Calculated properties

Formula & Symmetry & System & Functional & Result \\
\hline
MoWPt$_{2}$ & C2/m, No. 12 & - & r2SCAN & ΔE$_{f}$ -0.30 eV/atom \\
Pt5Se9Te & P1 & neutral Pt-on-Se antisite (site 7 of 9), 30-atom cell & TASK & DOS within ~0.4 eV of E$_{F}$ 0.141 states/eV per atom \\
Al$_{3}$PAsSb & C222$_{1}$, No. 20 & - & HSE06 & calculated energy band gap 1.84 eV \\
Bi$_{4}$Sb$_{2}$Se$_{9}$ & C2/m, No. 12 & - & rev-vdW-DF2 & cell volume per atom 29.2 Å3/atom \\
ScMnRh$_{6}$ & Pmmm, No. 47 & neutral missing scandium atom, 32-atom cell & r2SCAN & average nearest-neighbor outward relaxation at the defect site -0.086 angstrom; largest atomic shift in the host crystal 0.103 angstrom \\
SrZnSn2 & P21/m & Ga substituting for Zn, 25% Ga & r2SCAN & cell parameter a 5.087 angstrom; lattice parameter b 4.557 angstrom; unit cell dimension c 9.900 angstrom; avg. dopant–NN distance (5 neighbors) 2.813 angstrom; ΔV/V (per-atom volumes) 1.547 % \\
RuIr$_{3}$ & P6$_{3}$/mmc, No. 194 & - & r2SCAN+rVV10 & DOS within ~0.4 eV of E$_{F}$ 1.053 states/eV per atom \\
MgZr$_{2}$Au$_{3}$(110) & P4/mmm, No. 123 & 8.7 Å film & r2SCAN & specific surface energy 1.30 J m-2 \\